Computed values

formula	space group	theory	formation energy per atom [eV atom⁻¹]
tetragonal ordered Rb0.5Na0.5MgF3	P4mm, No. 99	r²SCAN	-3.50